DFT results

LDA predicts that NbMoSn2S8 in Pmm2 (remark: doubtful: it includes the strain energy of another functional's geometry) has a formation enthalpy of -0.56 eV per atom.
PBE gives Ta3Nb3As2P4 in Cm a smallest first-neighbour distance of phosphorus of 2.527 Å and a longest P–neighbour distance in the first coordination sphere of 2.575 Å.